Computed values

TaAg (Pm-3m, no. 221)
functional: DFT (PBEsol)
mixing energy relative to Ta and Ag in the Im-3m structure: 559.9 meV/atom